r2SCAN+rVV10 run on film of SiO2(10-10) (P3221) on RuAl(110) (Pm-3m) (remark: an idealized interface; this method failed its lab check) finished: inverse interface capacitance 1/C_i (ions relaxed) = -3.0 m²/F, excess equivalent oxide thickness Δt_eq with ions relaxed in the field = -1.0 Å
r2SCAN+rVV10 with HSE06 band edges run on GaN(110) (F-43m)/SiGe(110) (F-43m) heterojunction finished: valence band offset ΔE_v (positive if lower in SiGe) = -2.22 eV, conduction band offset ΔE_c (positive if lower in SiGe) = -0.23 eV
r2SCAN run on crystalline Ru3Cd electrode on amorphous HfO2, with 4.5 interfacial O atoms per nm² (remark: a learned potential made the glass; this method failed its lab check) finished: EWF = 5.105 eV
r2SCAN+rVV10 run on film of BaSb2O6(10-11) (P-31m) on SnTe(110) (Fm-3m) finished: work of separation per unit area = 0.48 J/m^2, shortest film–substrate distance = 2.11 Å, interface dipole = 0.13 eV
r2SCAN run on amorphous Hf0.6Dy0.4O1.8/4H-SiC gate stack (remark: a learned potential made the glass) finished: mass density of the insulator = 8.644 g/cm3, high-frequency dielectric constant of the insulator = 3.955
r2SCAN+rVV10 run on film of BaPdS2(110) (Cmcm) on CdS(110) (F-43m) finished: work of separation per unit area = 0.57 J/m^2, shortest film–substrate distance = 2.63 Å, interface dipole = -1.64 eV
r2SCAN+rVV10 with HSE06 band edges run on WSSe on ZrSe2 (remark: this method failed a lab check: barrier for holes) finished: valence band offset ΔE_v (positive if lower in WSSe) = -0.709 eV
r2SCAN+rVV10 run on P63/mmc Mo2GaC(0001) on P21/c La2Si2O7(001) (remark: this method failed a lab check: work of separation) finished: work of separation per unit area = 1.77 J/m^2